Simulation summary

LAK ΔSCF on r²SCAN geometries run on a-In–Ga–Zn–O with cation ratio In:Ga:Zn = 1:1:4, O atom (of a hydroxyl; neighbours Zn at 2.06 Å (which has 3 O), In at 2.27 Å (6 O), In at 2.34 Å (6 O); H at 0.968 Å; 0.97 Å from the defect) at interstitial H (charge -1; as a hydroxyl; nearest metals Zn at 2.3 Å, In at 2.6 Å, Ga at 2.7 Å, In at 2.8 Å and Ga at 2.8 Å) (remark: a learned potential made the glass; it may ionize in a larger cell; metals trap two of the electrons, and in HSE06 such forms are almost never as stable as charge +1; without the cell's charged background, about 0.2 eV higher per unit of positive charge) finished: O 1s core-level shift (CLS) from the mean O binding energy in the pristine film = 1.58 eV
HSE06 on r²SCAN geometries run on amorphous form of InGaZnO4, O atom (bonded to 2 Ga and 1 Zn; 3.63 Å from the defect) at interstitial H (charge -1; as a hydroxyl; nearest metals Ga at 2.5 Å, Ga at 2.7 Å, In at 2.8 Å, Ga at 3.2 Å and Zn at 3.2 Å) (remark: such values missed their lab check; a learned potential made the glass; it may ionize in a larger cell; metals trap two of the electrons, and in HSE06 such forms are almost never as stable as charge +1; includes a lasting rearrangement of the glass) finished: ¹⁷O NMR quadrupolar coupling parameter C_Q = 3.91 MHz
HSE06 on r²SCAN+rVV10 geometries run on freestanding (100)-oriented brookite (Pbca) TiO2 film 6 cation layers thick, Miller indices referred to a 9.2 × 5.4 × 5.1 Å cell, under +2% biaxial strain, clean surfaces (remark: not checked against measurements; the k-mesh can miss a band edge) finished: χ (bulk CBM, two-surface average) = 5.00 eV
HSE06 run on Si, cobalt interstitial, charge +1, spin 1, about Td symmetry, nucleus: Si with 4 Si at 2.36 to 2.39 Å and 1 Co at 2.74 Å, 2.74 Å from the atom with the most spin, mean of 6 alike (remark: the isotropic part lacks core polarization) finished: ²⁹Si A-tensor principal component of least magnitude = -6.24 MHz, ²⁹Si hyperfine parameter A2 (principal values ordered by magnitude) = -7.55 MHz, ²⁹Si principal hyperfine coupling constant of largest magnitude = -8.99 MHz
DD-PBE0 on HSE06 geometries run on HfSiO4 [I41/amd, #141], silicon-on-hafnium antisite, charge +2, spin 1, about C1 symmetry, nucleus: Hf with 8 O at 2.05 to 2.56 Å, 4.07 Å from the atom with the most spin (remark: a lower, rearranged state exists) finished: spin density integrated over the atom's Voronoi cell = -0.011 electrons
HSE06 (relaxed in HSE06) run on hydrogen interstitial defect in a-In-Zn-O, In/Zn = 1/2 (remark: a learned potential made the glass; not checked against measurements) finished: σ over sites of the lowest single-hop barrier, proton hopping to another O, charge +1 = 0.25 eV
r2SCAN run on Σ51 (551)[1-10] symmetric tilt grain boundary in rock-salt TiC (remark: not checked against measurements) finished: work of separation per unit area = 5.48 J m-2
ωB97X-D3(BJ) run on gaseous WOF⁻, triplet, anion of: fluorooxotungsten (remark: a ground state's spin is unsure) finished: net atomic charge of tungsten in the Hirshfeld scheme = -0.17 e, net atomic charge of oxygen in the Hirshfeld scheme = -0.49 e, net atomic charge of fluorine in the Hirshfeld scheme = -0.35 e, spin population (Hirshfeld) of the tungsten atom = 2.05, spin population (Hirshfeld) of the oxygen atom = -0.06, spin population (Hirshfeld) of the fluorine atom = 0.01
ωB97M-V//ωB97X-D3(BJ) run on gas-phase ion-pair formation e⁻ + CrCp → Cr⁺ + Cp⁻ + e⁻ (remark: not checked against measurements) finished: thermochemical threshold at 0 K = 7.49 eV
RPBE//r²SCAN+rVV10 run on clean Si0.75Ge0.25(001)-(2×1) strained to Si (−1.0%), reaction PH3(g) → PH2* + H* (dissociative adsorption) at the two atoms of one dimer (bare Ge and bare Ge), slab model with a 2.36 nm² lateral cell (remark: not checked against measurements; one random arrangement of the alloy) finished: reaction energy from separated reactants to product = -0.88 eV
PBEsol run on polar orthorhombic Hf0.5Zr0.5O2 (space group 29) with cation-site Gd at 6.25% and compensating O vacancies on 1.56% of the O sublattice, (111)-oriented film, ε = -2% (biaxial), one Hf15Zr15Gd2O63 special quasirandom structure, monodomain, x1 along the long cell axis, x3 along P referenced to fluorite (remark: not checked against measurements) finished: C11 = 393 GPa, C22 = 381 GPa, C33 = 371 GPa, C23 = 134 GPa, C13 = 138 GPa, C12 = 171 GPa
r²SCAN+rVV10 run on wurtzite Al0.67Sc0.33N with Y on 16.7% of the cation sites, stress-free, one quasi-random Al24Sc16Y8N48 cell, lowest unconstrained path found for polarization reversal in 48 formula units finished: volume per cation at the transition state = 25.24 Å^3, lattice parameter ratio c/a of the transition-state structure = 1.439, calculated electronic band gap (at the transition state) = 2.32 eV
r²SCAN + T-matrix and Boltzmann transport run on BN [F-43m, #216], copper interstitial, defects of charge +1 at 1×10²⁰ cm⁻³, 300 K, single-mode relaxation time approximation, no scattering by free electrons or holes (remark: this method missed its lab check on dopants that give free carriers; the defect's scattering is probably a little low; may not be converged in the phonon mesh) finished: phonon frequency at 50% cumulative lattice thermal conductivity = 11 THz, phonon mean-free-path threshold below which 50% of heat conduction occurs = 75 nm
rev-vdW-DF2 run on CpH adsorbed on Mo(110) (remark: this method missed its lab check) finished: adsorption energy (negative values indicate binding) = -2.52 eV, formation energy ΔEf with respect to gaseous CH4 and H2 = 3.48 eV
transition-state theory on r²SCAN+rVV10 run on hydrogen-free a-SiOC containing 9 at.% carbon (Si42C10O64 cell), reaction Si-O + HCl → Si-Cl + H-O of one molecule with one Si-O bond, scission of a representative 1.66 Å bond, with 3 O and 1 C around the attacked silicon and 2 Si subtending 129° at the leaving oxygen (remark: not checked against measurements; the glass is a bond-switching model; no tunnelling or back reaction) finished: decadic logarithm of the kinetic prefactor in s⁻¹ with the zero-point vibrational term at 900 °C = 11.2
LAK on r²SCAN geometries run on a-In–Ga–Zn–O with cation ratio In:Ga:Zn = 3:1:1, O atom (bonded to 4 In; 2.85 Å from the defect) at an O vacancy holding one H (charge +1; as H on metal; the missing O was bonded to 3 In; nearest metals In at 2.0 Å, In at 2.1 Å, In at 2.2 Å, In at 3.2 Å and Ga at 3.6 Å) (remark: such values missed their lab check; a learned potential made the glass) finished: ¹⁷O NMR quadrupolar coupling parameter C_Q = 2.06 MHz
r²SCAN+rVV10 run on a-SiN:H with 20 at.% H (Si44N62H26 model), one Ar atom, at the migration bottleneck of one model cell, inside a ring containing 6 Si and 6 N, centre 1.03 Å from the nearest atom of the guest-free glass, minimum guest–host distance 2.16 Å (Ar–H) (remark: the glass is a bond-switching model) finished: hop distance over the barrier = 5.4 Å, maximum net displacement of a glass atom in the jump over the barrier = 1.1 Å, hopping barrier for that one jump from its shallower minimum, using coarser settings = 1.93 eV, diffusion barrier of that individual hop from its more stable site, with coarser settings = 3.56 eV
HSE06 on r²SCAN geometries run on amorphous In-Ga oxide (In:Ga = 1:5), O atom (bonded to 2 In and 2 Ga; 3.25 Å from the defect) at an O vacancy holding two H (charge 0; as two H on metals; the missing O was bonded to 1 In and 3 Ga; nearest metals Ga at 2.1 Å, Ga at 2.1 Å, In at 2.3 Å, Ga at 2.8 Å and In at 3.5 Å) (remark: such values missed their lab check; a learned potential made the glass) finished: ¹⁷O NMR quadrupolar coupling parameter C_Q = 3.46 MHz
rev-vdW-DF2 run on Rh(211) with adsorbed SiH2OC(CF3)(CHC(CF3)(O)) (remark: some starts fell apart, so it may be short-lived) finished: shortest O–Rh bond length between adsorbate and surface = 2.13 Å, shortest C–Rh bond length between adsorbate and surface = 2.08 Å, shortest Si–Rh bond length between adsorbate and surface = 2.31 Å, shortest H–Rh bond length between adsorbate and surface = 1.68 Å, maximum O–C bond distance in the adsorbate = 1.42 Å, longest carbon-carbon bond length in the adsorbate = 1.54 Å
DD-r²SCAN run on rutile GeO2 [P42/mnm], vacancy of Ge next to a vacancy of O, in its lowest form at each charge (remark: not checked against measurements) finished: lowest principal elastic dipole moment at charge -2 and EF = Ev (positive sign: defect expands the lattice) = 2.0 eV, elastic dipole tensor, middle principal component, q = -2, EF at VBM, positive if the defect expands the lattice = 7.5 eV, highest elastic dipole principal value for the defect with charge -2, Fermi level at the top of the valence band (expansion positive) = 18.0 eV
r²SCAN+rVV10//rev-vdW-DF2 run on Ni(CH2CHCH2)Cp adsorbed on Al/Ni-terminated NiAl(110) (remark: the same calculation in rev-vdW-DF2 missed its lab check) finished: formation energy (against Ni(CH2CHCH2)Cp(g)) = -0.67 eV, formation energy with Ni(s), CH4(g) and H2(g) as reference states = 10.24 eV
PBE0-D3(BJ)//ωB97X-D3(BJ) run on removal of one hydrogen atom from an isolated GeH2(AsH3) molecule to leave GeH(AsH3) (remark: not checked against measurements) finished: bond cleavage energy at 0 K = 2.82 eV
LDA run on tetragonal (P42/nmc) ZrO2:Gd with Gd at a cation-site fraction of 18.8% and compensating V_O at an O-site fraction of 4.69%, zero external stress, random alloy modelled by one Zr26Gd6O61 SQS (remark: the same calculation in r2SCAN+rVV10 missed its lab check; the tetragonal cell is distorted, and is tetragonal only on average; nearer to cubic than to tetragonal) finished: one third of the trace of the static dielectric tensor at fixed strain = 31.6, smallest principal component of the clamped static dielectric tensor = 29.2, intermediate principal static dielectric constant (strain-clamped) = 31.4, highest principal component of the static clamped-strain permittivity = 34.3
HSE06 (partly with r²SCAN force constants) + T-matrix and Boltzmann transport run on GaP, copper interstitial, charge state +1, free-carrier scattering neglected, defect concentration 1 × 10²⁰ cm⁻³ (remark: the same calculation in r2SCAN missed its lab check on dopants that give free carriers; the defect's scattering is probably a little low) finished: mean defect-induced phonon scattering rate at 0.5 THz = 0.012 ns⁻¹, mean defect-induced phonon scattering rate at 1 THz = 0.34 ns⁻¹, mean defect-induced phonon scattering rate at 1.5 THz = 6.0 ns⁻¹, mean defect-induced phonon scattering rate at 2 THz = 170 ns⁻¹, mean defect-induced phonon scattering rate at 3 THz = 62 ns⁻¹
r²SCAN on r²SCAN+rVV10 geometries run on hydroxylated α-cristobalite SiO2(101) (single silanols, 4.9 OH/nm²), C atom (in C4H10Ga; bonded to 2 H, C and Ga; one of 2 alike) of the adsorbed product of the step O-H* + GaEt3 → O-GaEt2* + C2H6, at a coverage of 0.61/nm² (remark: the product may have lower forms) finished: C Bader charge (ground state) = -0.28 e, q_Bader(C) with the core hole (hole charge included) = -1.15 e, ΔN_Bader of the adsorbate (core-hole state minus ground state, overestimates charge transfer) = 0.11, initial-state ΔBE(C 1s) range across like atoms (max − min) = 0.11 eV
PBEsol on HSE06 geometries run on bixbyite In2O3 [Ia-3], Ti on In's site next to a vacancy of In, charge -1, spin 1/2, on the In site with 6 O at a mean 2.18 Å and the In site with 6 O at a mean 2.19 Å, about C1 symmetry, nucleus: O with 3 In at 2.11 to 2.12 Å, 3.04 Å from the atom with the most spin (remark: this charge is never the stable one) finished: ¹⁷O isotropic hyperfine coupling constant = -10.5 MHz, uniaxial hyperfine constant b of the oxygen-17 nucleus (A∥ = a + 2b) = -18.9 MHz, ¹⁷O CQ = 1.67 MHz, spin density integrated over the atom's Voronoi cell = 0.127 electrons
ωB97X-D3(BJ) run on gaseous CoH(CO)4⁻, doublet, rearranged, anion of: tetracarbonylhydridocobalt finished: r(Co-H) = 2.413 Å, shortest cobalt–carbon distance = 1.776 Å
transition-state theory on rev-vdW-DF2//r²SCAN+rVV10 run on amorphous Al2O3 surface with an OH density of 7.2 nm⁻², Mo(CO)6 adsorbed on a full inhibitor layer of butylamine (bound by BuNH2 + OH* → C4H10N* + H2O; 3.6 per nm²), less one molecule per cell,, 1.11 nm² supercell, gas pressure 10 Pa (remark: not checked against measurements; one patch of a glass that a learned potential made; the slab has a lower form; with estimated vibrations) finished: lg θeq for molecular adsorption at 250 °C, with no reactions considered = -8.2
r2SCAN run on Si3N4 [P63/m], β-Si3N4-type structure, in shear on (01-10) along [0001], other stresses relaxed finished: lowest q = 0 optic-mode frequency at shear strain γ = 23.1% (negative for an unstable mode) = 5.35 THz
CCSD(T)//ωB97X-D3(BJ) run on removal of one oxygen atom from an isolated AsOF molecule to leave AsF (remark: not checked against measurements) finished: bond cleavage energy at 0 K = 5.57 eV
r²SCAN+rVV10 run on unsupported (01-12) slab of corundum-type α-Ga2O3 (space group R-3c) containing 6 cation layers, clean slab, indexed to a 5.0 × 5.0 × 13.4 Å bulk cell (remark: not checked against measurements) finished: cation-plane spacing d(1–2), numbered from the outermost plane, mean of top and bottom = 1.379 Å, cation-plane spacing d(2–3), numbered from the outermost plane, mean of top and bottom = 2.169 Å, cation-plane spacing d(3–4), numbered from the outermost plane, mean of top and bottom = 1.496 Å
HISS run on monoclinic ZrO2 [P21/c], Re on Zr's site, net spin 2 μB at charge +1 and 3 μB at charge 0 (remark: this method missed its lab check) finished: (+1/0) defect level above the top of the valence band = 3.32 eV, (+1/0) defect level below the bottom of the conduction band = 2.81 eV